DFT results

C incorporated on the O sublattice (6-fold site) in trigonal Ba3SrTa2O9 [#164] (with 3.7% carbon) was studied in DFT-PBEsol (remark: doubtful), where its theoretical widest gap near the Fermi level equals 0.946 eV.
The (001) surface plane of tetragonal Rh2Pt3 [#139] (d_slab = 9.7 Å) was studied in HSE03, where its density of states within about 0.2 eV of the Fermi level equals 1.371 states/eV per atom.
The (100) surface plane of tetragonal Hf5C4N [#87] (d_slab = 10.9 Å) was studied in HSE03 (remark: doubtful: it includes the strain energy of another functional's geometry), where its surface energy equals 2.43 J/m2.
A neutral vacancy on the Sn sublattice in tetragonal CaLa2SnN [#123] (30-atom simulation cell) was studied in DFT-HSE06, where its density of states within about 0.4 eV of the Fermi level equals 0.481 states/eV per atom.
Within r2SCAN+D3(BJ), a neutral vacancy on the Te sublattice (site 3 of 9) in triclinic InSb5Te9 [#1] (pure-element reservoirs, 30-atom supercell) is found to have a defect formation energy of 1.87 eV.
Within BLYP, Sn incorporated on the Mg sublattice in trigonal SrMgCu2Si2 [#164] (substituted fraction x = 1/4) is found to have a density of states within about 0.4 eV of the Fermi level of 0.420 states/eV per atom.
Cd incorporated on the Ca sublattice in tetragonal CaCuBN [#129] (substituted fraction x = 1/8) was studied in rev-vdW-DF2 (remark: doubtful: it includes the strain energy of another functional's geometry), where its substitution energy equals 3.99 eV.
Within N12, Ti incorporated on the In sublattice in monoclinic InAlSe3 [#9] (substituted fraction x = 1/6) is found to have a net spin moment of the cell of 0.999 μB and a largest spin moment on one atom of 0.726 μB.
Within DFT-r2SCAN, orthorhombic MgGa2GeN4 [#25] is found to have a hole mass (harmonic mean over directions) of 1.238 m_e and a median energy of the optical transitions of 7.846 eV.
I incorporated on the Se sublattice (4-fold site) in orthorhombic BaScCuSe3 [#63] (substituted fraction x = 1/18) was studied in rev-vdW-DF2 (remark: doubtful: it includes the strain energy of another functional's geometry), where its substitution energy equals 1.26 eV.
Within DFT (LDA), Cl incorporated on the Se sublattice (site 1 of 3) in monoclinic La6BiSe5 [#12] (substituted fraction x = 1/15) is found to have a density of states within about 0.4 eV of the Fermi level of 0.517 states/eV per atom.
Within GAM, the (100) surface of Ag2ZnIn [I4/mmm] (6.2 Å film) (remark: doubtful: it includes the strain energy of another functional's geometry) is found to have a surface energy of 0.68 J/m2.
Within MGGAC, the (100) surface plane of tetragonal FeGaAl [#107] (d_slab = 12.1 Å) is found to have a work function of 4.25 eV.
Within HSE12, the (010) surface plane of orthorhombic Al5PAsSb3 [#44] (d_slab = 8.4 Å) is found to have a theoretical band gap of 1.41 eV.
SrSiV2O8 [P-3] was studied in HISS, where its theoretical band gap equals 5.34 eV.
Within LAK, the (11-20) surface plane of trigonal KBiS2 [#164] (d_slab = 8.1 Å) is found to have an ionization energy of 4.70 eV.
The (10-11) surface of Nd2O2S [P-3m1] (6.0 Å film) was studied in MACE-MPA-0 (machine-learned potential), where its surface energy equals 1.31 J/m2.
The (10-10) surface plane of hexagonal Ca3NiAl3Si2 [#189] (d_slab = 17.7 Å) was studied in DFT-HSE06, where its work function equals 3.06 eV.
tetragonal Na2MnSnSe4 [#82] was studied in DFT-r2SCAN, where its lattice constant a equals 6.772 Å and its lattice constant c equals 10.18 Å.
Within HSE12s, a neutral vacancy on the Ru sublattice in tetragonal RuPt2CuAl2 [#115] (24-atom simulation cell) is found to have a density of states within about 0.4 eV of the Fermi level of 0.451 states/eV per atom.
monoclinic Co2PdPtNi8 [#12] was studied in EAM (force field), where its volume equals 11.5 Å³/atom.
Within DFT-r2SCAN, triclinic Ga8PGeAs5Sb [#1] (middle pair) is found to have a lattice constant a of 7.988 Å, a lattice constant b of 8.063 Å, a lattice constant c of 13.46 Å and a shortest distance between the two Ge atoms of 5.591 Å.
orthorhombic AgTeCl3F3 [#42] was studied in DFT-PBEsol (remark: doubtful: the cell and its end members may not have kept one structure), where its energy of mixing from AgTeF6 and AgTeCl6 in the Fm-3m structure equals 3.326 meV/atom.
monoclinic Mg5CdHg2Se8 [#8] was studied in WC (remark: doubtful: it includes the strain energy of another functional's geometry), where its energy of mixing from Cd3HgSe4 and Mg3HgSe4 in the R3m structure equals -0.061 meV/atom.